{"formula": "Ba2CuS3", "sg": "Immm", "xc": "DFT-r2SCAN", "crystal density [g/cm³]": 4.461, "mean nearest-neighbor separation [angstrom]": 2.588, "a-axis length [angstrom]": 4.361, "b-axis length [angstrom]": 4.823, "unit-cell edge length c [angstrom]": 15.37, "mean first-shell distance at the S site [angstrom]": 2.352}
{"formula": "LuCuOS", "sg": "R-3m", "xc": "DFT-r2SCAN", "crystal density [g/cm³]": 8.080, "mean nearest-neighbor separation [angstrom]": 2.282, "a-axis length [angstrom]": 3.734, "unit-cell edge length c [angstrom]": 29.26, "Lu-site bond length averaged over the 4 nearest neighbours [angstrom]": 2.228}